Simulation summary

Compound  Space group  Case  Theory  Remark  Energy of formation [eV/atom]
Mg2Al2S3Te2  P-3m1  -  r2SCAN+rVV10  doubtful: it includes the strain energy of another functional's geometry  -1.19
Al3B5N5P3  Cm  2D sheet, 1-layer  r2SCAN+D3(BJ)-ATM  -  -0.64
CaNi2O5  Pmmn  -  N12  doubtful: it includes the strain energy of another functional's geometry  -1.10
InSbS4  P2/m  2D sheet, 1-layer  r2SCAN-L  doubtful: it includes the strain energy of another functional's geometry  -0.37
CrSb3S8  R-3m  -  LDA  doubtful: it includes the strain energy of another functional's geometry  -0.39
Ba2CaPbSe4  P2/m  -  PBEsol+D3(BJ)  doubtful: it includes the strain energy of another functional's geometry  -1.63
Ti2MnSe6  C2/m  -  HSE06  doubtful: it includes the strain energy of another functional's geometry  -1.01
ordered Bi2S0.5Te2.5  Cm  -  LDA  doubtful: it includes the strain energy of another functional's geometry  -0.21
SbInO3  R3c  -  PBEsol  -  -1.47
SrGa2S4 (strontium thiogallate)  I422  -  PET-OMat-S (machine-learned potential)  -  -1.14
LaScH2I4  C2/m  -  r2SCAN+D3(BJ)  -  -1.49
ZrTeS2  Pm  -  rMS-RPBEl  doubtful: it includes the strain energy of another functional's geometry  -0.93
Ta2Cr2O11  R-3m  sheet, 1 layer  rVV10  -  -2.36
K2OsBr6 (potassium hexabromoosmate)  C2/m  -  r²SCAN  -  -1.18
TiV3  Cmcm  -  r²SCAN  -  0.06
Cd2GeAs4  Pnma  -  HSE06  doubtful: it includes the strain energy of another functional's geometry  -0.15
Au2AgSn4  R-3m  -  PET-OMat-S (machine-learned potential)  -  -0.12
Cs2PdS2  Immm  -  r²SCAN  -  -1.08
Pd3S2  R32  -  HSE06  doubtful: it includes the strain energy of another functional's geometry  -0.30
TaW2Mo  Imm2  -  vdW-DF3-opt1  doubtful: it includes the strain energy of another functional's geometry  -0.10
Ca3InO  P63/mmc  -  PBEsol  -  -1.44
PtCo2Ru2Al5  C2/m  -  PET-OMat-S (machine-learned potential)  -  -0.48
Pd2Cu7Al3  Imm2  -  HSE06  doubtful: it includes the strain energy of another functional's geometry  -0.38
Cr2HfVN4  R3m  -  PBEsol  doubtful  -0.96